Simulation summary

1. MgAu4Sn5 [R3m]: r2SCAN theoretical density 9.93 g/cm³, energy relative to competing phases 47 meV/atom, E<sub>coh</sub> 3.34 eV per atom, total DOS at the Fermi energy 0.35 per eV per atom